DFT results

Calculations on a vacant O site near the interface of orthorhombic-phase HfO2(100) on amorphous Al2O3 (a-Al2O3 side, 0.1 Å from interface 2, local coordination 2 Al + 2 Hf) with HISS (remark: one site in one model; a lower structure may be missing; the same calculation in HSE06 missed its lab check) yield an ε(+2/0) − E_VBM (orthorhombic HfO2) of 4.97 eV.
With r2SCAN on r2SCAN+rVV10 geometries, we obtain for the adsorbed product of the step NMe2* → MeN=CH2* + H* (earlier: NMe2 is adsorbed alone) on bare Cu(111) (coverage 1.14 per nm²) (remark: the product may have lower forms) an electron work function (EWF) with adsorbate of 3.59 eV.
Calculations on tetragonal (P42/nmc) ZrO2 with Sc on 12.5% of the cation sites and compensating vacancies on 3.12% of the O sites (clamped to the polar phase's (111) plane at 0% biaxial strain, in its own lowest orientation, one quasi-random Zr28Sc4O62 cell) with r2SCAN+rVV10 yield an average Z*_Born(Sc) of 3.96 e, an average Z*_Born(Zr) of 5.40 e and an average Z*_Born(O) of -2.69 e.
With HSE06-D3(BJ)//r2SCAN+rVV10 with a ωB97M-V cluster correction, we obtain for the etch step (*O)SiF3 + F(g) → *O• + SiF4(g) (F• breaking the last Si-O back bond, from the Si side; once the site has reacted with 2 HF) on a-SiO2 with 4.1 F/nm² (starting geometry around one Si atom: Si-F bonds of 1.56, 1.57 and 1.57 Å, Si-O bond of 1.60 Å, in a cell of 1.45 nm²) (remark: r2SCAN+rVV10 missed its lab check on barriers; no saddle was found; one patch of a glass that a learned potential made; one site of one small amorphous model; semilocal DFT tends to lower or remove radicals' barriers; the surface is metastable, as it has a lower form) an overall barrier including desorption (largest rise from any state to a later one) of 0.45 eV.